AlAs, atomically thin sheet
functional: DFT-LDA
ionization energy: 5.42 eV